## Ti4CO (I4_1md, #109)
SevenNet-0 (machine-learned potential) results
enthalpy of formation: -1.23 eV/atom

## V4Co5Pd (Cm, #8)
PET-OMat-S (machine-learned potential) results
enthalpy of formation: -0.10 eV/atom

## LaNiGa3 (I-4m2)
PBEsol results
enthalpy of formation: -0.57 eV/atom

## Cs2TcBr6 (Fm-3m, #225)
MACE-MPA-0 (machine-learned potential) results
enthalpy of formation: -1.29 eV/atom

## nickel bismuthide (NiBi) (Cmcm, #63)
PET-OMat-S (machine-learned potential) results
enthalpy of formation: 0.07 eV/atom
experiment: NiBi (P63/mmc): formation enthalpy -7.8 kJ/mol

## Ni12Sn3Bi (P4/mmm, #123)
r2SCAN+rVV10 results
enthalpy of formation: -0.07 eV/atom

## B-vanadia
LAK results
remark: doubtful: it includes the strain energy of another functional's geometry
enthalpy of formation: -2.49 eV/atom
experiment: V2O5 (Pmmn): formation enthalpy -373 kcal/mol, or -2.31 eV/atom (298 K)

## SnPb7S2Se4Te2 (I4/mmm, #139)
r2SCAN results
enthalpy of formation: -0.57 eV/atom

## CaCo4Sn6 (I-42m, #121)
r2SCAN+rVV10 results
enthalpy of formation: -0.16 eV/atom

## TiMoSeTe3 (C2/m, #12), two-dimensional (2D) nanosheet, 1 ML
r2SCAN results
remark: doubtful: it includes the strain energy of another functional's geometry
enthalpy of formation: -0.55 eV/atom

## W2Mo4C5Si (P3m1, #156)
r2SCAN results
enthalpy of formation: -0.15 eV/atom

## Pb8Sn2Se6TeS3 (Pm)
r2SCAN results
remark: doubtful: it includes the strain energy of another functional's geometry
enthalpy of formation: -0.59 eV/atom